Q: What does r2SCAN+SOC give for In2TaTi3C2 (space group P3m1)?
A: The electronic DOS in a window of about ±0.2 eV centered on the Fermi energy is 0.341 states/eV per atom.

Task: estimate the DFT (LDA) result for the (110) surface plane of Cu2Co (space group P2/m) (thickness t = 8.5 Å).
Answer: electronic DOS in a window of about ±0.2 eV centered on the Fermi energy 1.095 states/eV per atom, spin polarization P close to the Fermi level -72.88 % and maximum local spin moment 1.690 μB

Q: What does hybrid DFT (HSE06) give for the (100) surface plane of ZrLaSi (space group P4/nmm) (thickness t = 4.3 Å)?
A: The electronic DOS in a window of about ±0.2 eV centered on the Fermi energy is 0.914 states/eV per atom.

Q: What does DFT (PBEsol) give for the (110) surface of ScRhCoIn (space group F-43m) (8.8 Å film)?
A: The electronic DOS in a window of about ±0.2 eV centered on the Fermi energy is 0.726 states/eV per atom.

Task: estimate the WC result for the (11-20) surface plane of Al2ZnAu2La (space group P-3m1) (thickness t = 4.4 Å).
Answer: electronic DOS in a window of about ±0.2 eV centered on the Fermi energy 0.719 states/eV per atom

Q: What does HISS give for the (110) surface plane of SnAg4 (space group I4/m) (thickness t = 9.2 Å)?
A: The electronic DOS in a window of about ±0.2 eV centered on the Fermi energy is 0.246 states/eV per atom.

Task: estimate the HSEsol result for the (001) surface plane of Ag4BaSb2 (space group P4_2/mnm) (thickness t = 11.2 Å).
Answer: electronic DOS in a window of about ±0.2 eV centered on the Fermi energy 0.202 states/eV per atom

Task: estimate the DFT (PBEsol) result for the (001) surface plane of Ni2GeSi (space group P2_1/m) (thickness t = 17.0 Å).
Answer: electronic DOS in a window of about ±0.2 eV centered on the Fermi energy 0.350 states/eV per atom

Q: What does DFT (r2SCAN) give for the (10-11) surface of Ca4Ga2Al (space group R-3m) (13.1 Å film)?
A: The electronic DOS in a window of about ±0.2 eV centered on the Fermi energy is 0.853 states/eV per atom.

Q: What does r2SCAN+D3(BJ)-ATM give for Cu2ZnSnSeTe3 (space group Cm)?
A: The electronic DOS in a window of about ±0.2 eV centered on the Fermi energy is 0.053 states/eV per atom.

Task: estimate the SOGGA result for the (311) surface plane of L12 AgPt3 (space group Pm-3m) (thickness t = 5.9 Å).
Answer: electronic DOS in a window of about ±0.2 eV centered on the Fermi energy 1.219 states/eV per atom

Q: What does WC give for the (110) surface plane of AgAuLa2Mg4 (space group Amm2) (thickness t = 6.0 Å) (remark: doubtful)?
A: The electronic DOS in a window of about ±0.2 eV centered on the Fermi energy is 0.842 states/eV per atom.

Task: estimate the DFT (r2SCAN) result for the (11-20) surface plane of Mo2WTaP4 (space group P3m1) (thickness t = 8.1 Å).
Answer: electronic DOS in a window of about ±0.2 eV centered on the Fermi energy 0.745 states/eV per atom

Task: estimate the DFT (r2SCAN) result for the (001) surface plane of MoTa3 (space group Pmma) (thickness t = 9.2 Å).
Answer: electronic DOS in a window of about ±0.2 eV centered on the Fermi energy 1.009 states/eV per atom

Q: What does DFT (r2SCAN) give for the (110) surface plane of MoWGe4 (space group P4/mmm) (thickness t = 7.0 Å)?
A: The electronic DOS in a window of about ±0.2 eV centered on the Fermi energy is 0.690 states/eV per atom.

Q: What does hybrid DFT (HSE06) give for the (100) surface plane of FeZr3 (space group Cmcm) (thickness t = 6.5 Å) (remark: doubtful: the cells may be in different spin or electronic states, so their differences needn't come from the stated change)?
A: The electronic DOS in a window of about ±0.2 eV centered on the Fermi energy is 0.613 states/eV per atom.

Task: estimate the DFT (LDA) result for the (110) surface plane of InMnTi2 (space group P4/mmm) (thickness t = 8.5 Å).
Answer: electronic DOS in a window of about ±0.2 eV centered on the Fermi energy 0.823 states/eV per atom

Task: estimate the DFT (LDA) result for HfNb2N (space group P4/nmm).
Answer: electronic DOS in a window of about ±0.2 eV centered on the Fermi energy 0.813 states/eV per atom

Task: estimate the vdW-DF-C09 result for the (010) surface of Sn5BiSe6 (space group C2/m) (6.2 Å film) (remark: doubtful).
Answer: electronic DOS in a window of about ±0.2 eV centered on the Fermi energy 0.259 states/eV per atom

Q: What does r2SCAN+D3(BJ)-ATM+SOC give for the (110) surface plane of Ru5TaSi4 (space group P4/mmm) (thickness t = 8.2 Å)?
A: The electronic DOS in a window of about ±0.2 eV centered on the Fermi energy is 0.396 states/eV per atom.

Q: What does hybrid DFT (HSE06) give for Zn4RhIrSi2 (space group P-6m2)?
A: The electronic DOS in a window of about ±0.2 eV centered on the Fermi energy is 0.151 states/eV per atom.

Q: What does hybrid DFT (HSE06) give for the (010) surface plane of AlGaSc (space group Pnma) (thickness t = 8.1 Å)?
A: The electronic DOS in a window of about ±0.2 eV centered on the Fermi energy is 0.417 states/eV per atom.

Q: What does hybrid DFT (HSE06) give for the (100) surface of Ti2TaW2Mo4 (space group C2/m) (6.4 Å film)?
A: The electronic DOS in a window of about ±0.2 eV centered on the Fermi energy is 0.564 states/eV per atom.

Q: What does r2SCAN+SOC give for the (110) surface plane of PtRhMo (space group I4mm) (thickness t = 3.9 Å)?
A: The electronic DOS in a window of about ±0.2 eV centered on the Fermi energy is 1.071 states/eV per atom.

Q: What does r2SCAN+SOC give for the (001) surface of Zr3Sn (space group Cmcm) (10.3 Å film)?
A: The electronic DOS in a window of about ±0.2 eV centered on the Fermi energy is 1.176 states/eV per atom.

Task: estimate the DFT (r2SCAN) result for the (010) surface plane of BiAuPtBaSb (space group P2_1/m) (thickness t = 4.8 Å).
Answer: electronic DOS in a window of about ±0.2 eV centered on the Fermi energy 0.453 states/eV per atom

Q: What does DFT (PBEsol) give for the (11-20) surface plane of CoIr2Ru2 (space group R3m) (thickness t = 5.3 Å)?
A: The electronic DOS in a window of about ±0.2 eV centered on the Fermi energy is 1.349 states/eV per atom, the spin polarization P close to the Fermi level is -8.74 % and the maximum local spin moment is 1.640 μB.

Task: estimate the DFT (r2SCAN) result for the (010) surface of ZrTi5C6 (space group C2/m) (4.6 Å film).
Answer: electronic DOS in a window of about ±0.2 eV centered on the Fermi energy 0.525 states/eV per atom

Q: What does DFT (LDA) give for a (001) thin film of NiPd4 (~9 Å thick ({100} of the parent cubic lattice), outermost Pd replaced by Pt)?
A: The electronic DOS in a window of about ±0.2 eV centered on the Fermi energy is 1.886 states/eV per atom, the spin polarization P close to the Fermi level is -22.42 % and the maximum local spin moment is 0.736 μB.

Task: estimate the DFT (LDA) result for Al3CuY3Ge2 (space group P-62m).
Answer: electronic DOS in a window of about ±0.2 eV centered on the Fermi energy 0.456 states/eV per atom

Q: What does hybrid DFT (HSE06) give for the (11-20) surface plane of GaZnMn4C2 (space group P-6m2) (thickness t = 7.1 Å)?
A: The electronic DOS in a window of about ±0.2 eV centered on the Fermi energy is 0.285 states/eV per atom, the spin polarization P close to the Fermi level is 2.06 % and the maximum local spin moment is 3.239 μB.

Task: estimate the OFR2 result for NbTi (space group P4/nmm).
Answer: electronic DOS in a window of about ±0.2 eV centered on the Fermi energy 1.659 states/eV per atom and mean carrier speed at the Fermi energy 3.257 10⁵ m/s